Calculated properties

Compound, Symmetry, System, Method, Remark, Result
Rh₂YSi₂, No. 139, -, DFT (r2SCAN), not checked against measurements, share of the projected density of states at the Fermi level (Rh s orbitals) 1 %; share of the projected density of states at the Fermi level (Rh p orbitals) 2 %; share of the projected density of states at the Fermi level (Rh d orbitals) 38 %
glassy InGaZnO₄, -, "O atom (bonded to 2 In and 1 Ga at 1.92 to 2.12 Å), defect-free, quenched sample 6", DFT (r2SCAN), such values missed their lab check; a learned potential made the glass, quadrupole coupling C_Q of ¹⁷O 5.34 MHz; field-gradient asymmetry η 0.13
Al₂NiLu, No. 63, "r2SCAN structure, axes a < c < b", LAK + Boltzmann transport with a constant mean free path, the same calculation in r2SCAN missed its lab check; so anisotropic that a polycrystal's value can lie far from the mean, apparent carrier density from the size of the mean Hall coefficient at 295 K 2.26 ×10²² cm⁻³; Hall mobility at 295 K per nm of mean free path 1.66 cm²/(V s)
the aqueous reaction SiF2(GeH3)2 + H2O2 → SiF2(GeH3)(OGeH3) + H2O, -, "undissociated molecules at 1 mol/L in pure water, no explicit solvent", ωB97M-V/SMD//B3LYP-D4, checked against only a few measurements, Gibbs energy of reaction at 25 °C -476.2 kJ/mol; electronic energy of reaction -493.1 kJ/mol